Computed values

With r2SCAN, we obtain for rhombohedral NbW8Mn in No. 160 a formation energy from the elements of 0.0 eV/atom.
With HSE06, we obtain for monoclinic KCrSn2O6 in No. 10 an Eg^HSE06 of 3.04 eV.